Computed values

Q: What does r2SCAN+rVV10 give for a surface Al atom (bonded to 3 N, and to C of the adsorbate; 1.6 Å below the adsorbate-free surface's top heavy atom) beside reacted ZnEt2 (split into C2H5Zn (on F) and C2H5 (on Al)) on AlN(0001) with 75% F coverage relative to the top-layer Al sites (coverage 1.00 × 10¹⁴ cm⁻²) (remark: the slab has an unscreened polarization field; other products may be lower)?
A: The distance from Al to its nearest bonded N neighbour is 1.93 Å, the longest Al–N bond length is 1.94 Å and the interatomic distance of the Al-C bond (substrate to adsorbate) is 1.99 Å.